| compound | symmetry | functional | result |
|---|---|---|---|
| C16H14Br2N2O2 | P21/c | r2SCAN+rVV10 | electron effective mass for density of states calculations 3.8 m₀; N_c at 300 K 1.9e+20 cm⁻³; energy distance from the lowest conduction band to the next 0.00 eV; effective mass of a hole (m*_h) 5.6 m₀; density-of-states mass m_d* for holes 4.5 m₀; effective density of states in the valence band at 300 K 2.4e+20 cm⁻³ |
| BaGeS3 | P21/c | r2SCAN+rVV10 | electron effective mass for density of states calculations 0.80 m₀; N_c at 300 K 1.8e+19 cm⁻³; energy distance from the lowest conduction band to the next 0.01 eV; effective mass of a hole (m*_h) 1.8 m₀; density-of-states mass m_d* for holes 2.0 m₀; effective density of states in the valence band at 300 K 7e+19 cm⁻³ |
| FrK2Au3Bi2 | R-3m | r2SCAN+rVV10 | electron effective mass for density of states calculations 0.23 m₀; N_c at 300 K 2.7e+18 cm⁻³; energy distance from the lowest conduction band to the next 0.77 eV; effective mass of a hole (m*_h) 0.35 m₀; density-of-states mass m_d* for holes 1.9 m₀; effective density of states in the valence band at 300 K 6.7e+19 cm⁻³ |
| AlCsSe2 | C2/c | r2SCAN+rVV10 | electron effective mass for density of states calculations 0.28 m₀; N_c at 300 K 3.8e+18 cm⁻³; energy distance from the lowest conduction band to the next 0.55 eV; effective mass of a hole (m*_h) 1.7 m₀; density-of-states mass m_d* for holes 3.1 m₀; effective density of states in the valence band at 300 K 1.4e+20 cm⁻³ |
| CuLuS2 | Pnma | r2SCAN meta-GGA | electron effective mass for density of states calculations 1.6 m₀; N_c at 300 K 5.2e+19 cm⁻³; energy distance from the lowest conduction band to the next 0.00 eV; effective mass of a hole (m*_h) 1.1 m₀; density-of-states mass m_d* for holes 1.1 m₀; effective density of states in the valence band at 300 K 3e+19 cm⁻³ |
| PdNa2IBr6 | P1 | r2SCAN+rVV10 | electron effective mass for density of states calculations 4.6 m₀; N_c at 300 K 2.4e+20 cm⁻³; gap to the next-higher conduction band in the same spin channel 0.17 eV; effective mass of a hole (m*_h) 2.2 m₀; density-of-states mass m_d* for holes 2.1 m₀; effective density of states in the valence band at 300 K 7.4e+19 cm⁻³ |
| Nb9O25P | C2 | r2SCAN meta-GGA | electron effective mass for density of states calculations 4.1 m₀; N_c at 300 K 2e+20 cm⁻³; energy distance from the lowest conduction band to the next 0.00 eV; effective mass of a hole (m*_h) 3.5 m₀; density-of-states mass m_d* for holes 4.3 m₀; effective density of states in the valence band at 300 K 2.2e+20 cm⁻³ |
| MnMgCsBr5 | C2/c | r2SCAN+U+rVV10 | electron effective mass for density of states calculations 0.55 m₀; N_c at 300 K 1e+19 cm⁻³; gap to the next-higher conduction band in the same spin channel 0.24 eV; effective mass of a hole (m*_h) 9.2 m₀; density-of-states mass m_d* for holes 7.2 m₀; effective density of states in the valence band at 300 K 4.8e+20 cm⁻³ |
| SrNa2Br2Cl2 | C2/m | r2SCAN+rVV10 | electron effective mass for density of states calculations 0.38 m₀; N_c at 300 K 5.9e+18 cm⁻³; energy distance from the lowest conduction band to the next 0.48 eV; effective mass of a hole (m*_h) 2.0 m₀; density-of-states mass m_d* for holes 5.0 m₀; effective density of states in the valence band at 300 K 2.8e+20 cm⁻³ |
| CaHfO3 (calcium hafnate) | Cmcm | r2SCAN meta-GGA | electron effective mass for density of states calculations 0.76 m₀; N_c at 300 K 1.7e+19 cm⁻³; energy distance from the lowest conduction band to the next 0.27 eV; effective mass of a hole (m*_h) 1.4 m₀; density-of-states mass m_d* for holes 3.2 m₀; effective density of states in the valence band at 300 K 1.4e+20 cm⁻³ |
| Cs2Pd3Po4 | Fmmm | r2SCAN+rVV10 | electron effective mass for density of states calculations 1.3 m₀; N_c at 300 K 3.8e+19 cm⁻³; energy distance from the lowest conduction band to the next 0.52 eV; effective mass of a hole (m*_h) 0.58 m₀; density-of-states mass m_d* for holes 0.99 m₀; effective density of states in the valence band at 300 K 2.5e+19 cm⁻³ |
| ordered InBr0.6Cl0.4 | C2/m | r2SCAN+rVV10 | electron effective mass for density of states calculations 0.37 m₀; N_c at 300 K 5.6e+18 cm⁻³; energy distance from the lowest conduction band to the next 0.70 eV; effective mass of a hole (m*_h) 0.29 m₀; density-of-states mass m_d* for holes 0.61 m₀; effective density of states in the valence band at 300 K 1.2e+19 cm⁻³ |
| SnIrV | F-43m | r2SCAN meta-GGA | electron effective mass for density of states calculations 1.1 m₀; N_c at 300 K 2.9e+19 cm⁻³; energy distance from the lowest conduction band to the next 0.81 eV; effective mass of a hole (m*_h) 1.0 m₀; density-of-states mass m_d* for holes 4.3 m₀; effective density of states in the valence band at 300 K 2.3e+20 cm⁻³ |
| C5H6N2O5 | P-1 | r2SCAN+rVV10 | electron effective mass for density of states calculations 6.0 m₀; N_c at 300 K 3.7e+20 cm⁻³; energy distance from the lowest conduction band to the next 0.34 eV; effective mass of a hole (m*_h) 2.5 m₀; density-of-states mass m_d* for holes 2.5 m₀; effective density of states in the valence band at 300 K 9.8e+19 cm⁻³ |
| LiPF | P-3m1 | r2SCAN+rVV10 | electron effective mass for density of states calculations 4.6 m₀; N_c at 300 K 2.5e+20 cm⁻³; energy distance from the lowest conduction band to the next 1.46 eV; effective mass of a hole (m*_h) 2.9 m₀; density-of-states mass m_d* for holes 15 m₀; effective density of states in the valence band at 300 K 1.4e+21 cm⁻³ |
| CsGeSbBr6 | P312 | r2SCAN+rVV10 | electron effective mass for density of states calculations 0.82 m₀; N_c at 300 K 1.9e+19 cm⁻³; energy distance from the lowest conduction band to the next 0.34 eV; effective mass of a hole (m*_h) 18 m₀; density-of-states mass m_d* for holes 17 m₀; effective density of states in the valence band at 300 K 1.8e+21 cm⁻³ |
| PaAc2Cs2S6 | C2/m | r2SCAN+rVV10 | electron effective mass for density of states calculations 2.2 m₀; N_c at 300 K 8.3e+19 cm⁻³; gap to the next-higher conduction band in the same spin channel 0.00 eV; ΔE from CBM to opposite-spin CBM 0.08 eV; density-of-states mass m_d* for holes 11 m₀; effective density of states in the valence band at 300 K 9.5e+20 cm⁻³ |
| SnMgSr2O5 | Cmc21 | r2SCAN meta-GGA | electron effective mass for density of states calculations 0.36 m₀; N_c at 300 K 5.5e+18 cm⁻³; energy distance from the lowest conduction band to the next 0.94 eV; effective mass of a hole (m*_h) 3.8 m₀; density-of-states mass m_d* for holes 3.5 m₀; effective density of states in the valence band at 300 K 1.6e+20 cm⁻³ |
| Li7Ti5O12 | P1 | r2SCAN+U | electron effective mass for density of states calculations 5.1 m₀; N_c at 300 K 2.9e+20 cm⁻³; gap to the next-higher conduction band in the same spin channel 0.02 eV; ΔE from CBM to opposite-spin CBM 0.04 eV; effective mass of a hole (m*_h) 4.0 m₀; density-of-states mass m_d* for holes 3.0 m₀ |
| TlNaSiO4 | Pnma | r2SCAN meta-GGA | electron effective mass for density of states calculations 0.41 m₀; N_c at 300 K 6.7e+18 cm⁻³; energy distance from the lowest conduction band to the next 1.17 eV; effective mass of a hole (m*_h) 3.2 m₀; density-of-states mass m_d* for holes 5.6 m₀; effective density of states in the valence band at 300 K 3.4e+20 cm⁻³ |
| KLuSe2 | R-3m | r2SCAN+rVV10 | electron effective mass for density of states calculations 1.3 m₀; N_c at 300 K 3.9e+19 cm⁻³; energy distance from the lowest conduction band to the next 2.38 eV; effective mass of a hole (m*_h) 0.65 m₀; density-of-states mass m_d* for holes 1.3 m₀; effective density of states in the valence band at 300 K 3.8e+19 cm⁻³ |
| AlLaSrS4 | P21/m | r2SCAN meta-GGA | electron effective mass for density of states calculations 0.67 m₀; N_c at 300 K 1.4e+19 cm⁻³; energy distance from the lowest conduction band to the next 0.92 eV; effective mass of a hole (m*_h) 0.79 m₀; density-of-states mass m_d* for holes 1.6 m₀; effective density of states in the valence band at 300 K 5.3e+19 cm⁻³ |
| U2CuBa3S9 | Cm | r2SCAN+rVV10 | electron effective mass for density of states calculations 5.8 m₀; N_c at 300 K 3.5e+20 cm⁻³; gap to the next-higher conduction band in the same spin channel 0.74 eV; ΔE from CBM to opposite-spin CBM 0.77 eV; density-of-states mass m_d* for holes 12 m₀; effective density of states in the valence band at 300 K 1e+21 cm⁻³ |
| GaCs3P2 | P21/c | r2SCAN+rVV10 | electron effective mass for density of states calculations 0.38 m₀; N_c at 300 K 6e+18 cm⁻³; energy distance from the lowest conduction band to the next 0.17 eV; effective mass of a hole (m*_h) 5.3 m₀; density-of-states mass m_d* for holes 4.2 m₀; effective density of states in the valence band at 300 K 2.2e+20 cm⁻³ |
| LiNiAcF6 | P312 | r2SCAN+U | electron effective mass for density of states calculations 18 m₀; N_c at 300 K 1.9e+21 cm⁻³; gap to the next-higher conduction band in the same spin channel 0.00 eV; ΔE from CBM to opposite-spin CBM 0.47 eV; effective mass of a hole (m*_h) 20 m₀; density-of-states mass m_d* for holes 15 m₀ |
| C7H8N4S | P21 | r2SCAN+rVV10 | electron effective mass for density of states calculations 11 m₀; N_c at 300 K 9.5e+20 cm⁻³; energy distance from the lowest conduction band to the next 0.00 eV; effective mass of a hole (m*_h) 4.2 m₀; density-of-states mass m_d* for holes 3.3 m₀; effective density of states in the valence band at 300 K 1.5e+20 cm⁻³ |
| ZrMnSe3 | P21/m | r2SCAN+rVV10 | electron effective mass for density of states calculations 1.3 m₀; N_c at 300 K 3.6e+19 cm⁻³; gap to the next-higher conduction band in the same spin channel 0.33 eV; effective mass of a hole (m*_h) 0.71 m₀; density-of-states mass m_d* for holes 1.6 m₀; effective density of states in the valence band at 300 K 5e+19 cm⁻³ |
| AlVO4 (aluminum orthovanadate) | Pnc2 | r2SCAN meta-GGA | electron effective mass for density of states calculations 20 m₀; N_c at 300 K 2.3e+21 cm⁻³; energy distance from the lowest conduction band to the next 0.00 eV; effective mass of a hole (m*_h) 3.8 m₀; density-of-states mass m_d* for holes 4.6 m₀; effective density of states in the valence band at 300 K 2.5e+20 cm⁻³ |
| CsNa2CuBr4 | Cmcm | r2SCAN+rVV10 | electron effective mass for density of states calculations 0.34 m₀; N_c at 300 K 5.1e+18 cm⁻³; energy distance from the lowest conduction band to the next 0.67 eV; effective mass of a hole (m*_h) 4.7 m₀; density-of-states mass m_d* for holes 11 m₀; effective density of states in the valence band at 300 K 8.8e+20 cm⁻³ |
| NiTi4O4(PO4)4 | P21/c | r2SCAN+U | electron effective mass for density of states calculations 9.0 m₀; N_c at 300 K 6.8e+20 cm⁻³; gap to the next-higher conduction band in the same spin channel 0.00 eV; ΔE from CBM to opposite-spin CBM 2.35 eV; effective mass of a hole (m*_h) 3.6 m₀; density-of-states mass m_d* for holes 2.2 m₀ |
| Fr2TlBiI6 | Fm-3m | r2SCAN+rVV10 | electron effective mass for density of states calculations 0.82 m₀; N_c at 300 K 1.9e+19 cm⁻³; energy distance from the lowest conduction band to the next 0.00 eV; effective mass of a hole (m*_h) 0.13 m₀; density-of-states mass m_d* for holes 0.12 m₀; effective density of states in the valence band at 300 K 1.1e+18 cm⁻³ |
| KAsO3 (potassium metaarsenate) | P212121 | r2SCAN meta-GGA | electron effective mass for density of states calculations 0.60 m₀; N_c at 300 K 1.2e+19 cm⁻³; energy distance from the lowest conduction band to the next 0.49 eV; effective mass of a hole (m*_h) 9.6 m₀; density-of-states mass m_d* for holes 12 m₀; effective density of states in the valence band at 300 K 1e+21 cm⁻³ |